Computed values

| compound | space group | functional | remark | alloy formation enthalpy from the P6/mmm parent compounds VB2 and WB2 [meV atom⁻¹] |
|---|---|---|---|---|
| B4 V1 W1 | Pmmm, orthorhombic | DFT-LDA | doubtful: it includes the strain energy of another functional's geometry | -8.182 |